Simulation summary

Q: What does r2SCAN meta-GGA give for Sc₃ZrAs₄ [Pm3̄m]?
A: The formation energy is -1.5 eV per atom.